Within HSE06, Th3GeO4 (space group R-3m) is found to have a calculated electronic band gap of 0.6 eV.

AlSb (100) with an Al (100) overlayer, fit 2 was studied in r2SCAN+rVV10, where its shortest interatomic distance across the interface equals 2.73 Å and its interface dipole (ID) equals -0.959 eV.

SiC (110) [F-43m] with a Cu₂SiSe₃ (010) overlayer was studied in r2SCAN+rVV10, where its work of separation W_sep equals 1.78 J/m², its shortest interatomic distance across the interface equals 1.82 Å and its interface dipole (ID) equals -0.132 eV.

TaBO₄ (110) with a hexagonal GaN (10-10) overlayer was studied in r2SCAN+rVV10, where its work of separation W_sep equals 1.12 J/m² and its shortest interatomic distance across the interface equals 2.00 Å.

Within r2SCAN+rVV10, 4H SiC (0001)B with a TaB₂ (0001) overlayer, fit 2 (remark: this method failed a lab check: work of separation) is found to have a work of separation W_sep of 5.34 J/m².

Mo (100)/MgF₂ (110), fit 3 was studied in r2SCAN+rVV10 with HSE06 band edges (remark: this method failed a lab check: a barrier's change between two metals on one substrate), where its Schottky barrier Φn equals 2.34 eV and its Schottky barrier Φp equals 7.29 eV.

Within r2SCAN+rVV10 with HSE06 band edges, Fm-3m LiF(100) on I4mm BaSrTi2O6(110) [perovskite (100)] is found to have a VBO (film − the substrate) of -2.64 eV and a CBO (film − the substrate) of 5.91 eV.

Within r2SCAN+rVV10 with HSE06 band edges, cubic GaN (110) with a SrTiO₃ (110) overlayer is found to have a VBO (film − the substrate) of -1.36 eV and a CBO (film − the substrate) of -1.03 eV. As measured, the interface of GaN with SrTiO3 has a valence band offset of 0.1 eV (GaN's edge is the higher, MBE film, XPS) and a conduction band offset of 0.2 eV (GaN's edge is the higher, MBE film, XPS).

Within PBEsol, ZrTiAl₆ (space group P4/mmm) is found to have a bulk modulus K of 110 GPa.

Within r2SCAN+rVV10 with HSE06 band edges, Ru (10-11)/InOF (101) (remark: this method failed a lab check: a barrier's change between two metals on one substrate) is found to have a Schottky barrier Φn of 0.0534 eV and a Schottky barrier Φp of 3.09 eV.

the junction between InGaAs (In content 81.25%) and InAs (substrate: In₀.₈₇₅Al₀.₁₂₅As(001)) was studied in HSE06+SOC, where its CBO (second layer − the first layer) equals -0.0282 eV, its VBO (first layer − the second layer) equals -0.0145 eV, its calculated energy gap of the first layer equals 0.351 eV and its calculated energy gap of the second layer equals 0.308 eV.

amorphous Ba₀.₆Si₀.₄O₁.₀₂N₀.₂₅ on 4H-SiC was studied in r2SCAN with hybrid band edges (remark: a learned potential made the glass; this method failed a lab check: barrier for electrons), where its conduction band offset (insulator minus the semiconductor) equals 0.701 eV.

Within r2SCAN+rVV10, Fm-3m RbF(100) on P4mm BaTiO3(100), fit 2 is found to have a work of separation W_sep of 0.628 J/m², a shortest interatomic distance across the interface of 1.90 Å and an interface dipole (ID) of -2.01 eV.

the junction between ZnCdTe (Zn content 43.75%) and MgSeTe (Te content 75%) (substrate: Zn₀.₅Cd₀.₅Te(001)) was studied in HSE06+SOC, where its CBO (second layer − the first layer) equals 0.546 eV, its VBO (first layer − the second layer) equals 0.797 eV, its calculated energy gap of the first layer equals 1.50 eV and its calculated energy gap of the second layer equals 2.84 eV.

Al (100) with a bcc W (100) overlayer was studied in r2SCAN+rVV10, where its work of separation W_sep equals 4.85 J/m², its shortest interatomic distance across the interface equals 2.64 Å and its V_CPD equals 0.107 eV.

Within r2SCAN+rVV10, rhombohedral LaAlO₃ (11-20) with a CuAlS₂ (110) overlayer is found to have a work of separation W_sep of 1.68 J/m², a shortest interatomic distance across the interface of 1.87 Å and an interface dipole (ID) of 1.51 eV.

Ta2Ni3Be (space group P63/mmc) was studied in r²SCAN, where its volume equals 12 Å³ per atom.

Within r²SCAN, Hf₂BSb (space group P6₃/mmc) is found to have a ΔHf of -0.7 eV/atom.

KMgF₃ (100) with a Fe (110) overlayer, fit 3 was studied in r2SCAN+rVV10 (remark: this method failed a lab check: work of separation), where its work of separation W_sep equals 0.525 J/m².

Within r2SCAN+rVV10 with HSE06 band edges, GaAs (110) with a ZnGa₂O₄ (110) overlayer is found to have a VBO (film − the substrate) of -3.28 eV and a CBO (film − the substrate) of -0.165 eV.

Li₂Te (111) with a WN (0001) overlayer was studied in r2SCAN+rVV10, where its shortest interatomic distance across the interface equals 1.95 Å and its interface dipole (ID) equals 2.97 eV.

Within r²SCAN, BaSn on amorphous SiO2 (remark: a learned potential made the glass) is found to have a metal gate effective work function of 2.86 eV, a separated-electrode WF of 2.32 eV and an unrelaxed interfacial separation energy per unit area of 1.64 J/m².

Within r2SCAN+rVV10, Ti₆SnN₃ (space group Cmc2₁) is found to have a work of adhesion to the MgO(001) surface from r2SCAN with the rVV10 van der Waals correction of 1.17 J/m².

P21/m MoTe2(001) on Fm-3m ZrO2(111) was studied in r2SCAN+rVV10, where its shortest interatomic distance across the interface equals 3.26 Å and its interface dipole (ID) equals -0.430 eV.

Within r2SCAN+rVV10, Ba₃SiO₅ (001) with a NdAlO₃ (01-12) overlayer, fit 3 is found to have a shortest interatomic distance across the interface of 1.89 Å.

Ca₄Bi₂O (001) with a KBr (100) overlayer, fit 2 was studied in r2SCAN+rVV10 with HSE06 band edges, where its VBO (film − the substrate) equals -4.70 eV and its CBO (film − the substrate) equals -0.105 eV.

ScGe (111)/hexagonal BN (0001) was studied in r2SCAN+rVV10 with HSE06 band edges (remark: this method failed a lab check: a barrier's change between two metals on one substrate), where its Schottky barrier Φn equals 2.71 eV and its Schottky barrier Φp equals 2.80 eV.

ZnO (11-20) with a TaN (11-20) [P-6m2] overlayer was studied in r2SCAN+rVV10 (remark: this method failed a lab check: work of separation), where its work of separation W_sep equals 2.71 J/m².

P63/mmc Hf2S(0001) on Fm-3m MgO(100) was studied in r2SCAN+rVV10 with HSE06 band edges (remark: this method failed a lab check: a barrier's change between two metals on one substrate), where its Schottky barrier Φn equals 2.05 eV and its Schottky barrier Φp equals 4.65 eV.

Within r2SCAN+rVV10, CaF₂ (111) with a Mo (111) overlayer (remark: this method failed a lab check: work of separation) is found to have a work of separation W_sep of 0.628 J/m².

Within r²SCAN, the CoNi(011) surface (space group Pmma) is found to have a surface energy per unit area of 2.4 J/m².

Within r2SCAN+rVV10, LaRhO₃ (001) with an Au (110) overlayer (remark: this method failed a lab check: work of separation) is found to have a work of separation W_sep of 1.50 J/m².